DFT results

formula	symmetry	theory	harmonic average of the effective mass of holes over crystal directions [mₑ]
AgCu7O4	C2/m	GGA-PBE	1.765